Computed values

Ba$_6$Sb$_2$N (space group Cmce)
functional: DFT-HSE06
calculated band gap: 0.00 eV